First-principles data

Within DFT-PBE, a freestanding sheet of PtSSe is found to have a mean in-plane stiffness (2D Young's modulus) of 70.94 N/m.

A freestanding sheet of MnPS3 was studied in DFT-PBE (remark: not the ground state), where its mean in-plane stiffness (2D Young's modulus) equals 55.86 N/m and its largest local spin magnetic moment μ_spin equals 4.272 μB.

Within DFT-PBEsol, a freestanding sheet of WSSe is found to have a mean in-plane stiffness (2D Young's modulus) of 124.5 N/m.

Within DFT (LDA), a freestanding sheet of AlTe is found to have a mean in-plane stiffness (2D Young's modulus) of 21.75 N/m.